First-principles data

We ran HSE06 on r²SCAN geometries on an O atom (bonded to 2 In and 2 Zn; 3.32 Å from the defect) at an O vacancy (charge 0; the missing O was bonded to 2 In and 1 Zn; nearest metals Zn at 1.7 Å, In at 1.8 Å, In at 2.2 Å, Zn at 2.7 Å and Zn at 3.1 Å) in InGaZnO4 with an amorphous structure (remark: such values missed their lab check; a learned potential made the glass; the sign means little, as η is near 1) and found that its ¹⁷O quadrupole coupling C_Q (eQV_zz/h) is 3.00 MHz.